DFT results

clean TiN(100), reaction butanal → C4H7O* + H* (by C-H scission, on the surface's metal atoms), 1.16 nm² cell, gas at 10 Pa / transition-state theory on optB88-vdW//r2SCAN+rVV10 (remark: r2SCAN+rVV10 missed its lab check on sticking probabilities) / k<sub>B</sub> T² d ln k/dT for the reaction from the adsorbed state at 250 °C: 0.93 eV / log10 of the first-order rate constant for reaction of the adsorbed species, in s⁻¹, at 250 °C: 4.6 / log10 of the rate constant of the reverse reaction in s⁻¹ at 250 °C: 4.5 / log10 of the reactive uptake coefficient at 250 °C: -1.3
amorphous Si<sub>3</sub>N<sub>4</sub> with surface densities of 4.3 NH<sub>2</sub> and 4.3 NH per nm², reaction [C5H7O2]* + HfCp2Me2 → Me* + [C5H7O2]Hf(C5H5)2Me (HfCp2Me2 = bis(cyclopentadienyl)dimethylhafnium) at a full inhibitor layer of acetylacetone (enol) (bound by Hacac + NH2* → C5H7O2* + NH3; 3.4 per nm²), 1.16 nm² cell, gas at 10 Pa / transition-state theory on r2SCAN+rVV10 (remark: not checked against measurements; from a constrained structure, not a true saddle; its edge-sharing tetrahedra may be unusually reactive; one patch of a glass that a learned potential made; the slab has a lower form; with estimated vibrations) / k<sub>B</sub> T² d ln k/dT for the reaction from the adsorbed state at 250 °C: 5.11 eV / log10(A / s⁻¹) for the reaction from the adsorbed state at 250 °C: 10.9 / log10 of the first-order rate constant for reaction of the adsorbed species, in s⁻¹, at 250 °C: -38.3 / log10 of the reactive uptake coefficient at 250 °C: -49.9